- amorphous InGaZnO4, Zn atom (bonded to 3 O; 3.21 Å from the defect) at an O vacancy holding one H (charge +1; as H on metal; the missing O was bonded to 2 Ga and 1 Zn; nearest metals Zn at 2.2 Å, Ga at 2.2 Å, Ga at 2.4 Å, Zn at 2.8 Å and Ga at 3.2 Å): HSE06 on r2SCAN geometries (remark: such values missed their lab check; a learned potential made the glass) C_Q (e²qQ/h) of ⁶⁷Zn 52.0 MHz